Calculated properties

r2SCAN ΔSCF on r2SCAN+rVV10 geometries gives an Al atom (in C4H10AlO3; bonded to 2 C, and to 2 O of the surface) of the adsorbed product of the step O-AlEt2* + O3 → O-AlEt(CH2CH2-OOOH)* (earlier: AlEt3 monomer binds at O-H and loses Et as C2H6) on α-cristobalite SiO2(101) with 4.9 single silanols per nm² (coverage 0.61 per nm²) (remark: its lab check passed, but had no case like this; its calibration, in a metal, may not carry over; the product may have lower forms) a BE(Al 2p3/2) relative to E_vac of the surface prior to adsorption (single-line experimental calibration) of 79.05 eV.
r2SCAN ΔSCF on r2SCAN+rVV10 geometries gives a surface Al atom (bonded to 3 N, and to O of the adsorbate; 1.8 Å below the adsorbate-free surface's top heavy atom; Al-N 1.86 to 1.88 Å, Al-adsorbate O 1.93 Å) beside intact adsorbed acetylacetone (enol) on AlN(0001) with 3/4 ML of F (1 ML = one per top-layer Al atom) (coverage 1.00 per nm²) (remark: its lab check passed, but had no case like this; the slab has an unscreened polarization field; the slab's own field lowers the top's lines by roughly 0.55 eV against the substrate's; its calibration, in a metal, may not carry over; a bond of the surface opens) a BE(Al 2p3/2) relative to E_vac of the surface prior to adsorption (single-line experimental calibration) of 80.50 eV.
r2SCAN ΔSCF on r2SCAN+rVV10 geometries predicts that a surface Al atom (bonded to 4 Al, and to 2 N of the adsorbate; 0.5 Å above the adsorbate-free surface's top heavy atom) beside the adsorbed product of the step N2H4 → NH2* + NH2* (N2H4 dissociates at its N-N bond) on bare (111)-oriented aluminum surface (coverage 0.91 per nm²) (remark: its lab check passed, but had no case like this; the product may have lower forms) has a BE(Al 2p3/2) relative to the Fermi edge with single-line experimental calibration of 73.51 eV, an Al 2p3/2 core-level shift with respect to the substrate line of 0.86 eV, an Al 2p3/2 XPS shift due to initial-state effects, measured from the substrate's own peak of 0.73 eV and a final-state (screening) contribution to the Al 2p3/2 binding energy shift from the substrate line of 0.13 eV.
r2SCAN ΔSCF on r2SCAN+rVV10 geometries predicts that a surface Al atom (bonded to 3 O, and to C of the adsorbate; 0.5 Å above the adsorbate-free surface's top heavy atom) beside intact adsorbed C2H2 on clean α-Al2O3(0001) (coverage 0.73 per nm²) (remark: its calibration, in a metal, may not carry over) has a BE(Al 2p3/2) relative to E_vac of the surface prior to adsorption (single-line experimental calibration) of 78.14 eV.
HSE06 ΔSCF on r2SCAN+rVV10 geometries gives an Al atom (bonded to 2 C and Cl, and to O of the surface) of intact adsorbed AlMe2Cl on Si3N4(0001) (β phase, OH: 6.0 nm⁻², NH: 6.0 nm⁻²) (coverage 0.67 per nm²) (remark: its lab check passed, but had no case like this; the surface is metastable, as it has a lower form; its calibration, in a metal, may not carry over; a bond of the surface opens) a BE(Al 2p3/2) relative to E_vac of the surface prior to adsorption (single-line experimental calibration) of 77.97 eV.